| compound | symmetry | case | theory | result |
|---|---|---|---|---|
| HfSn₂PtSe₈ | - | antimony replacing tin (site 2 of 2) in a sheet, substitution level 1/6 | BEEF-vdW | work function 5.66 eV |
| (010) Cd₂HgSeTe₂ surface | Cmc2₁ | 7.8 Å slab | HSE06 | calculated smallest direct gap 1.864 eV |
| HfNi₂Cu | I4/mmm | scandium replacing hafnium, substitution level 1/8 | HSE06 | density of states within about 0.4 eV of the Fermi level 0.303 states/eV per atom |
| (100) Hf₂Co₂Au surface | P4/mbm | 3.5 Å slab | HSE03 | calculated band gap 0.00 eV |